Simulation summary

rMS-RPBEl predicts that the intermetallic BaPtAl2 (11-20) surface (R3m, rhombohedral) (6.5 Å slab) (remark: doubtful) has a near-Fermi-level density of states (DOS, window half-width ≈ 0.2 eV) of 0.781 states/eV per atom.
r2SCAN meta-GGA gives scandium aluminum nitride (Sc4Al3N7) (R3m, rhombohedral) an a-axis length of 3.054 Å and a cell length c of 52.21 Å.